Calculated properties

Al2 N5 Sc2 Y1 in #160, -3% biaxial strain in the (0001) plane, other dimensions held by DFT (PBEsol) -> calculated E_gap 0.0 eV
Pb3SnCd2Te6 in P-3m1 by hybrid DFT (HSE06) -> calculated E_gap 0.3 eV